{"formula": "the gas-phase dissociation GaCl2(AsH3) → GaCl2 + AsH3", "xc": "ωB97M-V//ωB97X-D3(BJ)", "remark": "not checked against measurements", "BDE at 0 K [eV]": 0.32}
{"formula": "cleavage of the MoH3–H bond in gas-phase MoH4", "xc": "B2GP-PLYP-D3(BJ)//ωB97X-D3(BJ)", "remark": "not checked against measurements", "BDE at 0 K [eV]": 2.40}
{"formula": "the gas-phase dissociation MnO(OH)2 → Mn(OH)2 + O", "xc": "B2GP-PLYP-D3(BJ)//ωB97X-D3(BJ)", "remark": "not checked against measurements; the double hybrid and the other functionals disagree; spin-contaminated", "BDE at 0 K [eV]": 2.18}
{"formula": "gas-phase dissociation In(MeCp)Me2 → InMe2 + MeCp", "xc": "ωB97M-V//ωB97X-D3(BJ)", "remark": "not checked against measurements", "BDE at 0 K [eV]": 2.50}
{"formula": "Sn–F bond in gas-phase SnF", "xc": "PBE0-D3(BJ)//ωB97X-D3(BJ)", "remark": "not checked against measurements; an atom's spin-orbit lowering may be too small", "BDE at 0 K [eV]": 4.82}
{"formula": "cleavage of the HNC–O bond in gas-phase HNCO", "case": "parent molecule: isocyanic acid", "xc": "r2SCAN-D4//ωB97X-D3(BJ)", "remark": "not checked against measurements", "BDE at 0 K [eV]": 6.14}
{"formula": "gas-phase dissociation Ga(C5Me5)Me → Ga(C5Me5) + CH3", "xc": "PBE0-D3(BJ)//ωB97X-D3(BJ)", "remark": "not checked against measurements", "BDE at 0 K [eV]": 0.42}
{"formula": "the gas-phase dissociation As(NH2) → As + NH2", "xc": "CCSD(T)//ωB97X-D3(BJ)", "remark": "not checked against measurements; a ground state's spin is unsure", "BDE at 0 K [eV]": 2.49}
{"formula": "gas-phase dissociation SbMe2(iPr) → SbMe2 + iPr", "xc": "B2GP-PLYP-D3(BJ)//ωB97X-D3(BJ)", "remark": "not checked against measurements", "BDE at 0 K [eV]": 2.22}
{"formula": "gas-phase dissociation PH2(NEt2) → PH(NEt2) + H", "xc": "PBE0-D3(BJ)//ωB97X-D3(BJ)", "remark": "not checked against measurements", "BDE at 0 K [eV]": 2.96}
{"formula": "gas-phase dissociation GaCl(NMe2) → GaCl + NMe2", "xc": "r2SCAN-D4//ωB97X-D3(BJ)", "remark": "not checked against measurements", "BDE at 0 K [eV]": 0.84}
{"formula": "gas-phase dissociation RhMeF2 → RhMeF + F", "xc": "r2SCAN-D4//ωB97X-D3(BJ)", "remark": "not checked against measurements", "BDE at 0 K [eV]": 4.43}
{"formula": "cleavage of the CCl2Br–I bond in gas-phase CCl2BrI", "xc": "CCSD(T)//ωB97X-D3(BJ)", "remark": "not checked against measurements", "BDE at 0 K [eV]": 1.64}
{"formula": "gas-phase dissociation In(OiPr)3 → In(OiPr)2 + OiPr", "xc": "PBE0-D3(BJ)//ωB97X-D3(BJ)", "remark": "not checked against measurements", "BDE at 0 K [eV]": 2.87}
{"formula": "dissociation of gaseous Ir(OH)2 into Ir(OH) and OH", "xc": "ωB97M-V//ωB97X-D3(BJ)", "remark": "not checked against measurements; a ground state's spin is unsure; spin-contaminated", "BDE at 0 K [eV]": 3.91}
{"formula": "cleavage of the As(NH2)–H bond in gas-phase AsH(NH2)", "xc": "ωB97M-V//ωB97X-D3(BJ)", "remark": "not checked against measurements; a ground state's spin is unsure", "BDE at 0 K [eV]": 2.90}
{"formula": "the gas-phase dissociation ReOF5 → ReOF4 + F", "xc": "ωB97M-V//ωB97X-D3(BJ)", "remark": "not checked against measurements", "BDE at 0 K [eV]": 2.58}
{"formula": "the gas-phase dissociation MoOS → MoS + O", "xc": "CCSD(T)//ωB97X-D3(BJ)", "remark": "not checked against measurements; some of this molecule's thresholds have a large triples correction", "BDE at 0 K [eV]": 6.42}
{"formula": "gas-phase dissociation SiCl3(dmp) → SiCl3 + dmp", "case": "dmp: 3-dimethylaminopropyl", "xc": "B2GP-PLYP-D3(BJ)//ωB97X-D3(BJ)", "remark": "not checked against measurements", "BDE at 0 K [eV]": 3.91}
{"formula": "gas-phase dissociation Mo(cod)(CO)4 → Mo(cod)(CO)3 + CO", "case": "cod: 1,5-cyclooctadiene", "xc": "PBE0-D3(BJ)//ωB97X-D3(BJ)", "remark": "not checked against measurements", "BDE at 0 K [eV]": 1.63}
{"formula": "dissociation of gaseous W(CO)5 into W(CO)4 and CO", "xc": "r2SCAN-D4//ωB97X-D3(BJ)", "remark": "not checked against measurements", "BDE at 0 K [eV]": 2.07}
{"formula": "vapor-phase Ba(OH) splitting into one barium atom and OH", "xc": "ωB97M-V//ωB97X-D3(BJ)", "remark": "not checked against measurements", "BDE at 0 K [eV]": 4.39}
{"formula": "gas-phase dissociation TeMe(SH) → TeMe + SH", "xc": "ωB97M-V//ωB97X-D3(BJ)", "remark": "not checked against measurements", "BDE at 0 K [eV]": 2.17}
{"formula": "the gas-phase dissociation SbF → Sb + F", "xc": "CCSD(T)//ωB97X-D3(BJ)", "remark": "not checked against measurements", "BDE at 0 K [eV]": 4.08}
{"formula": "cleavage of the CBrI–Br bond in gas-phase CBr2I", "xc": "PBE0-D3(BJ)//ωB97X-D3(BJ)", "remark": "not checked against measurements", "BDE at 0 K [eV]": 2.60}
{"formula": "the gas-phase dissociation PO(OMe)2 → PO(OMe) + OCH3", "xc": "CCSD(T)//ωB97X-D3(BJ)", "remark": "not checked against measurements", "BDE at 0 K [eV]": 1.86}
{"formula": "dissociation of gaseous GeH2(AsH3) into GeH2 and AsH3", "xc": "ωB97M-V//ωB97X-D3(BJ)", "remark": "not checked against measurements", "BDE at 0 K [eV]": 0.60}
{"formula": "cleavage of the IrF–Cl bond in gas-phase IrFCl", "xc": "CCSD(T)//ωB97X-D3(BJ)", "remark": "not checked against measurements; includes a large, rough spin-orbit shift", "BDE at 0 K [eV]": 4.12}
{"formula": "dissociation of gaseous MgBr(NH2) into MgBr and NH2", "xc": "r2SCAN-D4//ωB97X-D3(BJ)", "remark": "not checked against measurements", "BDE at 0 K [eV]": 3.29}
{"formula": "the gas-phase dissociation PF4 → PF3 + F", "xc": "ωB97M-V//ωB97X-D3(BJ)", "remark": "not checked against measurements", "BDE at 0 K [eV]": 2.30}
{"formula": "gas-phase dissociation MeCN → CH2CN + H", "case": "parent molecule: acetonitrile", "xc": "B2GP-PLYP-D3(BJ)//ωB97X-D3(BJ)", "remark": "not checked against measurements", "BDE at 0 K [eV]": 4.04}
{"formula": "gas-phase dissociation ZnMe(NC4H8) → ZnMe + NC4H8", "case": "ligand: pyrrolidino", "xc": "PBE0-D3(BJ)//ωB97X-D3(BJ)", "remark": "not checked against measurements", "BDE at 0 K [eV]": 2.75}